r2SCAN+rVV10 run on clinopyroxene NaFeGe2O6(001) surface, 7.9 Å thick layer (remark: not the ground state) finished: ionization energy = 6.56 eV
MS-B86bl run on CuSbS2(001) surface (C2/c), 10.6 Å thick layer finished: electron affinity = 4.47 eV; vs lab value: CuSbS2 (phase not stated): electron affinity 3.43 eV (measured ionisation energy minus 300 K indirect gap, XPS and optical absorption)
SevenNet-0 (machine-learned potential) run on V3Mn2Co (P4/mmm) finished: volume = 12.0 Å³ per atom
HSE06 hybrid DFT run on Sc2RuCo (Fm-3m), (110) surface, 11.0 Å film finished: theoretical band gap = 0.00 eV
DFT (PBEsol) run on Ta3NbCo12 (Cmmm), neutral Ta-site vacancy (site 1 of 2), periodic cell with 32 atoms finished: mean outward shift of the defect site's first shell of neighbours = -0.104 Å, largest shift of a host atom = 0.109 Å
r2SCAN meta-GGA run on Y2Pt4NiGa3 (C222), Pt-site Al (site 2 of 3), substitution level 1/12 finished: lattice constant a = 5.683 Å, lattice constant b = 5.713 Å, lattice constant c = 10.97 Å, mean distance from the doped site to its 8 nearest neighbours = 2.678 Å, change in volume per atom = 0.141 %
DFT (PBEsol) run on NaLiTe(010) surface (Pnma), 9.1 Å thick layer finished: electron affinity = 2.50 eV
EAM (force field) run on Ti2Cu3Al(010) surface (Cmmm), 12.7 Å thick layer finished: surface energy = 1.59 J/m²
HSE06 hybrid DFT run on LiCd2GaSe4 (I-4), Li-site Pb, substitution level 1/4 finished: theoretical widest gap near the Fermi level = 1.195 eV, theoretical gap between filled and empty levels = 0.000 eV
HSE06 hybrid DFT run on Ir5CoAl4, (110) film, about 8 Å thick, with Ni for the outermost Co finished: theoretical band gap = 0.00 eV
r2SCAN+rVV10 run on Sc3Co2In4 (P-6), neutral Co-site vacancy (9-fold site), periodic cell with 27 atoms finished: density of states within about 0.4 eV of the Fermi level = 0.545 states/eV per atom, spin polarisation near the Fermi level = -17.60 %, net spin moment of the cell = 0.789 μB, largest spin moment on one atom = 1.066 μB
LAK run on Al3B2N4P (Imm2) finished: density of states within about 0.4 eV of the Fermi level = 0.083 states/eV per atom
HSE06 hybrid DFT run on Zr2NiGe2 (C2/m), Ni-site Co, substitution level 1/6 finished: substitution energy = 0.80 eV
MS-B86bl run on Sc2AsTe (R-3m) finished: density of states within about 0.2 eV of the Fermi level = 0.440 states/eV per atom, mean Fermi velocity = 4.944 10⁵ m/s
r2SCAN meta-GGA run on γ′-Ni3Al (Pm-3m), (311) surface, 6.4 Å film finished: theoretical band gap = 0.00 eV; vs lab value: bulk Ni3Al (Cu3Au type, Pm-3m): band gap 0 eV (a metal, no gap)
HSE06 hybrid DFT run on La4BiAsSe2 (P2/m), neutral Bi interstitial, 32-atom host supercell, chemical potentials taken from the elemental phases (remark: doubtful: it includes the strain energy of another functional's geometry) finished: formation energy = 3.00 eV
r2SCAN meta-GGA run on IrAlF6 (R-3), neutral Ir-site vacancy, periodic cell with 32 atoms finished: net spin moment of the cell = 3 μB, largest spin moment on one atom = 0.545 μB
DFT-LDA run on BaSrZnAl(11-20) surface (R3m), 6.7 Å thick layer finished: density of states within about 0.2 eV of the Fermi level = 1.207 states/eV per atom
HSE06 hybrid DFT run on NaCrSe2 (R3m), (11-20) surface, 9.3 Å film finished: largest spin moment on one atom = 3.243 μB
BEEF-vdW run on GeO2 (Pna21) (remark: doubtful: it includes the strain energy of another functional's geometry) finished: formation energy = -1.62 eV per atom; vs lab value: GeO2 (phase not stated): formation enthalpy -580 kJ/mol (298 K)
SCAN run on Ni2AgAl3 (P3m1) finished: density of states within about 0.4 eV of the Fermi level = 0.465 states/eV per atom
PET-OMat-S (machine-learned potential) run on La5AgZn4(110) surface (P4/mmm), 7.9 Å thick layer (remark: doubtful: the cells may differ in a second way, such as a distortion that only some of them made, so their differences needn't come from the stated change) finished: surface energy = 0.68 J/m²
AM05 run on W2B3 (Imm2) (remark: doubtful: it includes the strain energy of another functional's geometry) finished: formation energy = -0.36 eV per atom
SOGGA run on Mo2VSnS8 (P3m1), Mo-site Bi (site 1 of 2), substitution level 1/6 finished: density of states within about 0.4 eV of the Fermi level = 0.307 states/eV per atom, spin polarisation near the Fermi level = -15.63 %, largest spin moment on one atom = 0.757 μB
HSE06 hybrid DFT run on ZrV2O7 (Pa-3), Ir substituting for V, 1 in 8 finished: theoretical gap between filled and empty levels = 2.069 eV
vdW-DF3-opt2 run on TaNiGe (P-62m) finished: density of states within about 0.4 eV of the Fermi level = 0.691 states/eV per atom
HSE06 hybrid DFT run on ScPd14Ag (P4/mmm), neutral Pd-site vacancy (site 4 of 5), 32-atom host supercell, chemical potentials taken from the elemental phases (remark: doubtful: it includes the strain energy of another functional's geometry) finished: formation energy = 1.19 eV
DFT (PBEsol) run on YZrZn2, (110) film, film thickness ~7 Å, plane indexed on the ordered lattice finished: density of states within about 0.2 eV of the Fermi level = 1.161 states/eV per atom
GFN1-xTB (tight binding) run on Nb3WS8 (R-3m) (remark: doubtful: it includes the strain energy of another functional's geometry) finished: energy of mixing from NbS2 and WS2 in the R-3m structure = -32.13 meV/atom
DFT (PBEsol) run on Ir4AgCu (Amm2) finished: density of states within about 0.4 eV of the Fermi level = 1.186 states/eV per atom
r2SCAN meta-GGA run on Ag2Cu2Al (P3m1), neutral Ag-site vacancy (next to 6 Ag and 6 Cu), periodic cell with 40 atoms finished: density of states within about 0.4 eV of the Fermi level = 0.271 states/eV per atom
r2SCAN meta-GGA run on Ti3B3N(001) surface (Cmcm), 7.5 Å thick layer finished: density of states within about 0.2 eV of the Fermi level = 0.454 states/eV per atom